Computed values

Al6WZr (C2/m, #12), biaxial ε_∥ = +1% on (001) ≡ {101}_tet / r²SCAN / near-Fermi-level density of states (DOS, window half-width ≈ 0.4 eV): 0.275 states/eV per atom
TaNaO3 (Cmcm, #63), (100) surface plane, 14.4 Å thin film / PBEsol (remark: doubtful: it includes the strain energy of another functional's geometry) / γ_surf: 0.3 J/m^2